* ZnCuO2 (P4mm, tetragonal): rev-vdW-DF2 formation energy from the elements -0.86 eV/atom